Computed values

| Formula | Case | Method | Remark | Result |
|---|---|---|---|---|
| Ir(EtCp)(CO)2 + NH₂ → Ir(cyclo[C(CH₂CH₂)CHCHCHCH])(CO)₂ + NH₃ (gas-phase abstraction) | - | transition-state theory with Eckart tunneling on ωB97M-V//ωB97X-D3(BJ) | not checked against measurements | log10 of the rate constant in cm³ molecule⁻¹ s⁻¹ (100 °C, high-pressure limit) -17.4; log10 of the rate constant in cm³ molecule⁻¹ s⁻¹ (200 °C, high-pressure limit) -16.8; log10 of the rate constant in cm³ molecule⁻¹ s⁻¹ (300 °C, high-pressure limit) -16.3; log10 of the rate constant in cm³ molecule⁻¹ s⁻¹ (400 °C, high-pressure limit) -15.9 |
| (111) surface of iridium with 25% of its fcc hollows occupied by oxygen in a 2×2 superstructure | Si atom (in Br2Si; bonded to 2 Br, and to O and Ir of the surface) of reacted SiBr4 (split into Br2Si (on Ir and O) and 2 × Br (on Ir)), surface concentration Γ = 0.98 nm⁻² | RPBE ΔSCF on r2SCAN+rVV10 geometries | not checked against measurements; other products may be lower | core-level Si 2p3/2 binding-energy shift (relative to Si bonded to 4 Br in gaseous SiBr4, after adding the adsorbate-free surface's work function) -3.30 eV |